## an O vacancy with 2 N in place of 2 O beside it near the interface of amorphous La2O3 on amorphous SiO2, 1.8 Å into the amorphous La2O3 from interface 1
TASK results
remark: one site in one model; a metastable level in HSE06; involves a charge at which two N have bonded as N2 or its anion; the defect moves or rebonds away from this site; includes a wider rearrangement of the stack; an unsure charge correction; the same calculation in HSE06 missed its lab check
ε(+4/+3) − E_VBM, a-La2O3: 1.78 eV
ε(+3/+2) − E_VBM, a-La2O3: 2.02 eV

## an O vacancy near the interface of amorphous La2O3 on amorphous HfO2, 5.7 Å into the amorphous La2O3 from interface 1, at a site bonded to 4 La
HSE results
remark: one site in one model; the glass itself may hold the carrier; includes a wider rearrangement of the stack; not converged with the cell's size; this method missed its lab check
ε(-1/-2) − E_VBM, a-La2O3: 4.38 eV
depth of the (-1/-2) defect level below the conduction band edge of amorphous La2O3: 0.34 eV
ε(-1/-2) − E_VBM, a-HfO2: 5.09 eV
depth of the (-1/-2) defect level below the conduction band edge of amorphous HfO2: 0.46 eV